DFT results

Compound	Symmetry	Theory	Result
Mg2Ni6B	Fm-3m	r2SCAN	free-carrier plasma energy without interband screening 3.01 eV; lowest-energy plasmon 16.32 eV; plasmonic quality factor −ε1/ε2 at 633 nm 0.39; solar absorptance at zero transmittance 37 %; daylight transmittance of a 10 nm film 29 %; ⟨ε2^inter⟩ (800–2500 nm) 55
Ca3LaCr2Ti2O12	P1	r2SCAN+U	electron effective mass along [001] 2.6 m_e; effective electron mass m*e (∥ [1−10]) 4.0 m_e